Calculated properties

underdense amorphous InGaZnO4 of density 4.75 g/cm³, O atom (neighbours Ga at 1.82 Å (which has 4 O), In at 2.14 Å (4 O), In at 2.15 Å (5 O); 2.72 Å from the defect) at an O vacancy (charge +1; the missing O was bonded to 1 In, 1 Ga and 1 Zn; nearest metals In at 1.7 Å, Zn at 1.9 Å, Ga at 2.7 Å, Zn at 2.9 Å and Zn at 3.6 Å)
functional: HSE06 on r2SCAN geometries
remark: not checked against measurements; a learned potential made the glass; this form is never the stable one in HSE06
isotropic ¹⁷O hyperfine coupling: -103 MHz
principal ¹⁷O hyperfine value (smallest in size): -92.0 MHz
principal ¹⁷O hyperfine value (middle in size): -92.0 MHz
principal ¹⁷O hyperfine value (largest in size): -125 MHz